DFT results

crystal	symmetry	method	result
C6H8ClNO2	P-1	r²SCAN+rVV10	average Bader volume per C atom 9.0 Å³; average Bader volume per H atom 4.3 Å³; average Bader volume per O atom 15.5 Å³; average Bader volume per N atom 12.8 Å³; average Bader volume per Cl atom 32.3 Å³
Ba3Rh4In2	C2/m, no. 12	r2SCAN	average Bader volume per Ba atom 28.1 Å³; average Bader volume per Rh atom 25.4 Å³; average Bader volume per In atom 24.5 Å³